Computed values

compound, case, functional, remark, mixing energy relative to isostructural Sb₂Se₃ and Sb₂Te₃ sheets [meV/atom]
Sb₂Te₂Se, 2D form, PBEsol, doubtful: the cell and its end members may not have kept one structure, -7.692
Sb₄Te₅Se, 2D form, PBEsol, -, -2.549